First-principles data

Task: estimate the DD-PBE0 on HSE06 geometries result for the In–vacancy complex (In(Zn)–V(Zn)) in ZnO (charge 0, spin 1/2, about C1 symmetry, nucleus: Zn with 4 O at 1.94 to 2.00 Å, 2.0 Å from the atom with the most spin).
Answer: quadrupole coupling eQVzz/h of ⁶⁷Zn 16.5 MHz and net spin on the atom (in its Voronoi cell) 0.006 electrons

Q: What does r2SCAN on HSE06 geometries give for the Mg–vacancy complex (Mg(Zn)–V(Zn)) in InGaZnO4 (P2/m) (Ga and Zn ordered in rows, charge -1, spin 1/2, about C1 symmetry, nucleus: Zn with 4 O at 1.97 to 1.99 Å, 1.99 Å from the atom with the most spin) (remark: this charge is never the stable one)?
A: The quadrupole coupling eQVzz/h of ⁶⁷Zn is 9.96 MHz and the net spin on the atom (in its Voronoi cell) is 0.006 electrons.